Simulation summary

When the gas-phase reaction CH3CH(CH3)OH → CH3C(CH3)OH + H is calculated with RPBE//PBE0-D3(BJ) (remark: not checked against measurements), the reaction enthalpy ΔrH at T = 298 K is 353.7 kJ/mol. When the gas-phase ligand exchange Pt(CH3)2(CO)2 + Si2H6 → PtH(CH3)(CO)2 + CH3SiH2SiH3 is calculated with PW6B95-D3(BJ)//ωB97X-D3(BJ) (remark: not checked against measurements), the enthalpy change of the reaction at 298 K is -39.9 kJ/mol.